DFT results

1. CoPtPdZn (Pmm2, no. 25), +2% (100) biaxial strain: optB88-vdW total magnetic moment per atom 0.6 μ_B/atom